Simulation summary

Task: estimate the HSE06 hybrid DFT result for AlGa₃Ge₂O₁₀ (Cm, no. 8) (remark: doubtful: it includes the strain energy of another functional's geometry).
Answer: Ga₂GeO₅–Al₂GeO₅ mixing energy (Cmcm endmembers as reference) 4.909 meV per atom

Task: estimate the DFT (PBEsol) result for AlGaGeO₅ (Cmc2₁, no. 36).
Answer: Ga₂GeO₅–Al₂GeO₅ mixing energy (Cmcm endmembers as reference) 4.399 meV per atom